HSE06 gives the (10-10) surface of HfAgZn in P-62m (6.7 Å film) a work function of 4.32 eV.
HSE06 predicts that the (311) surface of Ra2Sn in Fm-3m (10.2 Å film) (remark: doubtful: this k-mesh is coarse for a metal) has a work function of 2.31 eV.
rVV10 gives the (110) surface of AgAuSn in F-43m (11.3 Å film) a work function of 4.59 eV.
PBEsol gives the (110) surface of CaYRh2 intermetallic in #123 (thickness t = 4.8 Å) a work function of 3.18 eV.
WC gives an isolated sheet of niobium molybdenum sulfide (Nb2MoS6) a work function of 6.12 eV.
r2SCAN gives the (110) surface of FePt2 intermetallic in #139 (thickness t = 9.6 Å) a work function of 5.06 eV.
r2SCAN+SOC gives the (100) surface of Mo5Ag intermetallic in #10 (thickness t = 10.7 Å) a work function of 3.85 eV.
HISS gives the (110) surface of Ti3RuZn2 in P4/mmm (10.9 Å film) a work function of 4.68 eV.
PBEsol predicts that the (11-20) surface of AuMn4C2As in #187 (thickness t = 5.9 Å) has a work function of 4.65 eV.
LDA predicts that the (100) surface of AuCu2In4 intermetallic in #12 (thickness t = 7.1 Å) (remark: doubtful: the k-mesh, or the interpolation on it, may be too coarse) has a work function of 4.14 eV.
HISS predicts that the (101) surface of hafnium tantalum silicide (HfTa4Si3) in #140 (thickness t = 6.8 Å) has a work function of 3.98 eV.
PBEsol predicts that the (10-10) surface of Y3RuGa3Ge2 in P-62m (17.9 Å film) has a work function of 3.24 eV.
vdW-DF-cx gives the (110) surface of Heusler AlPd2Sc in #225 (thickness t = 6.7 Å) a work function of 3.80 eV.
r2SCAN predicts that the (010) surface of calcium copper silicide (Ca3Cu4Si2) in #12 (thickness t = 6.0 Å) has a work function of 3.62 eV.
r2SCAN predicts that the (001) surface of Ti2Pd5 intermetallic in #15 (thickness t = 10.6 Å) has a work function of 4.05 eV.
r2SCAN predicts that the (110) surface of TaWCr2 intermetallic in #225 (thickness t = 4.3 Å) has a work function of 4.52 eV.